Simulation summary

carborundum (P6₃mc), P_C at the C core of the basal-plane 90° Shockley partial dislocation, 4H polytype, Burgers vector 1/3⟨1-100⟩, line along ⟨11-20⟩, glide plane (0001), core structure: glide set, with the double-period reconstruction, one defect per 12.3 Å of line by HSE06 on r²SCAN geometries (remark: the same calculation in r2SCAN missed its lab check in Si) -> segregation energy to the dislocation with E_F at VBM + 0.49 eV, sign chosen so that positive means attraction 1.79 eV, segregation energy to the dislocation with E_F at VBM + 2.91 eV, sign chosen so that positive means attraction 2.28 eV
AlN (P63mc), interstitial H at the threading edge (a-type) dislocation, Burgers vector 1/3⟨11-20⟩, line along [0001], glide plane (1-100), core structure: 4 ring, one defect per 10.0 Å of line by r²SCAN (remark: this method missed its lab check in Si; the clean core has a lower form, which was corrected for; the core shifts or is rebuilt, so it depends on the defects' spacing) -> segregation energy to the dislocation with E_F at VBM + 0.56 eV, sign chosen so that positive means attraction 2.21 eV, segregation energy to the dislocation with E_F at VBM + 3.09 eV, sign chosen so that positive means attraction 2.83 eV